DFT results

We ran DFT (r2SCAN) on InNTi2 MAX phase (without spin polarization) and found that its energy of formation is -1.21 eV/atom.